At the binary-encounter-Bethe (BEB) theory on G0W0 levels//ωB97X-D3(BJ) level, gaseous BBrI (name: bromoiodoboron) (remark: not checked against measurements) shows a total cross section for ionization by electron impact at 70 eV of 11.5 Å², a total cross section for ionization by electron impact at 100 eV of 10.6 Å², a total cross section for ionization by electron impact at 200 eV of 7.73 Å², a total cross section for ionization by electron impact at 500 eV of 4.26 Å² and a total cross section for ionization by electron impact at 1000 eV of 2.52 Å².